DFT results

Ni in place of one Ir atom 0.8 Å below the Si-terminated IrSi(011) surface, axes b < a < c / BEEF-vdW on rescaled rev-vdW-DF2 geometries (remark: the same calculation in rev-vdW-DF2 missed its lab check on pure metals) / substitutional incorporation energy of Ni from its ferromagnetic elemental solid, with the displaced Ir placed in solid Ir 0.04 eV / segregation energy ΔE_seg referenced to a like site 3.5 Å beneath the surface (negative values favour this site) -0.05 eV
substitutional Cu on one Si site 2.5 Å below the Si-terminated (112) surface of tetragonal WSi2 / RPBE on rescaled rev-vdW-DF2 geometries (remark: the same calculation in rev-vdW-DF2 missed its lab check on pure metals) / formation energy of substitutional Cu on the Si site (referenced to the elemental solids) 1.24 eV / segregation energy ΔE_seg referenced to a like site 4.4 Å beneath the surface (negative values favour this site) -0.30 eV
Zn in place of one Ni atom 3.3 Å below the Ni/Si-terminated NiSi(010) surface, axes b < a < c / BEEF-vdW on rescaled rev-vdW-DF2 geometries (remark: the same calculation in rev-vdW-DF2 missed its lab check on pure metals) / Zn-on-Ni substitutional formation energy E_form with chemical potentials from the elemental solids (Ni ferromagnetic) 2.02 eV / segregation energy ΔE_seg referenced to a like site 5.0 Å beneath the surface (negative values favour this site) -0.05 eV
Rh_Ti substitutional defect in amorphous Ti47N33O20, mean across local environments, one per site / r²SCAN (remark: not checked against measurements; a learned potential made the glass) / substitutional energy with respect to bulk rhodium and bulk titanium 3.15 eV
substitutional Al on one Sc site 4.8 Å below the Sc-terminated ScSi(010) surface, axes c < a < b / RPBE on rescaled rev-vdW-DF2 geometries (remark: the same calculation in rev-vdW-DF2 missed its lab check on pure metals; run without spin, though it may be magnetic) / formation energy of substitutional Al on the Sc site (referenced to the elemental solids) 2.38 eV
Sn_Al in γ-TiAl(110) (Al termination, depth 5.5 Å), planes indexed using the cell with four atoms / r2SCAN+rVV10 on rescaled rev-vdW-DF2 geometries (remark: the same calculation in rev-vdW-DF2 missed its lab check on pure metals; the slab may have a lower magnetic state) / substitution energy referenced to solid α-Sn and solid Al 0.22 eV
C in place of one Al atom 2.1 Å below the Al/Ru-terminated RuAl(110) surface, C relaxes off the site / rev-vdW-DF2 (remark: this method missed its lab check on pure metals; metastable, as a structure with a displaced host atom lies lower) / substitutional incorporation energy (C supplied by gaseous CH4 minus 2 H2, displaced Al going to crystalline Al) 4.45 eV / segregation energy ΔE_seg referenced to a like site 4.2 Å beneath the surface (negative values favour this site) -0.29 eV
Ta_Mo in MoSi2(110) (tetragonal, Mo/Si termination, site depth 0.1 Å) / r2SCAN+rVV10 on rescaled rev-vdW-DF2 geometries (remark: the same calculation in rev-vdW-DF2 missed its lab check on pure metals) / formation energy of substitutional Ta on the Mo site (referenced to the elemental solids) 0.33 eV / segregation energy ΔE_seg referenced to a like site 4.6 Å beneath the surface (negative values favour this site) -0.16 eV
Sn_Mo defect 0.6 Å beneath the Si-terminated (110) surface of Mo3Si / BEEF-vdW on rescaled rev-vdW-DF2 geometries (remark: the same calculation in rev-vdW-DF2 missed its lab check on pure metals) / substitution energy referenced to solid α-Sn and solid Mo 0.94 eV / segregation energy ΔE_seg referenced to a like site 4.1 Å beneath the surface (negative values favour this site) -1.96 eV
I in place of one Cu atom 2.5 Å below the Cu(110) surface / rev-vdW-DF2 (remark: this method missed its lab check on pure metals; metastable, as a structure with a displaced host atom lies lower) / I_Cu defect formation energy with chemical potentials fixed by gas-phase HI minus ½ H2 for I and the elemental solid for Cu 2.27 eV / segregation energy ΔE_seg referenced to a like site 3.7 Å beneath the surface (negative values favour this site) -0.08 eV
Pt in place of one Nb atom 3.3 Å below the Si-terminated NbSi2(10-12) surface / rev-vdW-DF2 (remark: this method missed its lab check on pure metals) / formation energy of substitutional Pt on the Nb site (referenced to the elemental solids) 1.10 eV / segregation energy ΔE_seg referenced to a like site 4.1 Å beneath the surface (negative values favour this site) -0.38 eV
I in place of one N atom 2.4 Å below the N-terminated ε-TaN(10-11) surface / r2SCAN+rVV10 on rescaled rev-vdW-DF2 geometries (remark: the same calculation in rev-vdW-DF2 missed its lab check on pure metals; metastable, as the impurity lies over 1 eV lower away from the site) / substitution energy (I taken from gaseous HI minus ½ H2, N returned to gaseous NH3 minus 3/2 H2) 10.57 eV / segregation energy ΔE_seg referenced to a like site 4.8 Å beneath the surface (negative values favour this site) -0.55 eV
substitutional F at the Co site 3.0 Å below the Co/Si-terminated CoSi(100) surface, F moves off-site on relaxation / r2SCAN+rVV10 on rescaled rev-vdW-DF2 geometries (remark: the same calculation in rev-vdW-DF2 missed its lab check on pure metals; the slab may have a lower magnetic state; the clean slab may be magnetic) / substitutional defect formation energy E_f (F source: gaseous HF − ½ H2, Co sink: ferromagnetic solid Co) 3.15 eV
W in place of one Ti atom 1.3 Å below the Al-terminated Al3Ti(110) surface / BEEF-vdW on rescaled rev-vdW-DF2 geometries (remark: the same calculation in rev-vdW-DF2 missed its lab check on pure metals) / formation energy of substitutional W on the Ti site (referenced to the elemental solids) 0.57 eV / segregation energy ΔE_seg referenced to a like site 4.0 Å beneath the surface (negative values favour this site) -0.07 eV
Ta in place of one Sc atom 4.9 Å below the Al/Sc-terminated Al3Sc(111) surface / r2SCAN+rVV10 on rescaled rev-vdW-DF2 geometries (remark: the same calculation in rev-vdW-DF2 missed its lab check on pure metals) / formation energy of substitutional Ta on the Sc site (referenced to the elemental solids) 0.87 eV
In in place of one Co atom in the top plane of the ferromagnetic Co(0001) surface, In moves off-site on relaxation / BEEF-vdW on rescaled rev-vdW-DF2 geometries (remark: the same calculation in rev-vdW-DF2 missed its lab check on pure metals) / substitution energy of In for Co (In referenced to gas-phase InH3 minus 3/2 H2, Co to ferromagnetic bulk Co) -2.75 eV / segregation energy ΔE_seg referenced to a like site 4.0 Å beneath the surface (negative values favour this site) -1.96 eV